Simulation summary

AcMnN2 (Pmmn) by DFT (r2SCAN) (remark: the crystal is unstable) → N2 release energy 2.97 eV per molecule